[ensemble Monte Carlo (on r²SCAN's valleys corrected by HSE06)] Ag2HgGeSeS3 in Cm (remark: with imaginary phonons left out): fall of the electrons' velocity between the field of its maximum and twice that field = 26 %, maximum drift velocity of electrons = 1.61 10⁷ cm/s, field at which electrons reach 90% of their maximum velocity = 20 kV/cm, electron mobility along the field by Monte Carlo = 800 cm²/(V s), field at the electrons' peak velocity = 27 kV/cm, mean energy of electrons at 100 kV/cm = 0.778 eV
[ensemble Monte Carlo (on r²SCAN's valleys corrected by HSE06)] tetragonal MgCdZn2S4 in I-42m, no. 121: fall of the electrons' velocity between the field of its maximum and twice that field = 32 %, maximum drift velocity of electrons = 1.89 10⁷ cm/s, field at which electrons reach 90% of their maximum velocity = 71 kV/cm, electron mobility along the field by Monte Carlo = 380 cm²/(V s), field at the electrons' peak velocity = 92 kV/cm, mean energy of electrons at 100 kV/cm = 0.518 eV
[ensemble Monte Carlo (on r²SCAN's valleys corrected by HSE06)] monoclinic AgCdInS3 in Cm, no. 8: fall of the electrons' velocity between the field of its maximum and twice that field = 28 %, maximum drift velocity of electrons = 2.02 10⁷ cm/s, field at which electrons reach 90% of their maximum velocity = 32 kV/cm, electron mobility along the field by Monte Carlo = 800 cm²/(V s), field at the electrons' peak velocity = 43 kV/cm, mean energy of electrons at 100 kV/cm = 0.981 eV
[ensemble Monte Carlo (on r²SCAN's valleys corrected by HSE06)] LiBeP in P4/nmm: fall of the electrons' velocity between the field of its maximum and twice that field = 26 %, maximum drift velocity of electrons = 1.755 10⁷ cm/s, field at which electrons reach 90% of their maximum velocity = 85 kV/cm, electron mobility along the field by Monte Carlo = 410 cm²/(V s), field at the electrons' peak velocity = 120 kV/cm, mean energy of electrons at 100 kV/cm = 0.120 eV